Computed values

According to r²SCAN+rVV10, Pca2₁ Hf0.5Zr0.5O2 with 6.25% Sc on cation sites and 3.12% H on anion sites (no applied stress, one SQS realization with cell contents Hf15Zr15Sc2O62H2) has a mean Bader charge of Sc of 2.11 e, a mean Bader charge of Hf of 2.72 e, a mean Bader charge of Zr of 2.69 e, a mean Bader charge of O of -1.36 e and a mean Bader charge of H of -0.65 e.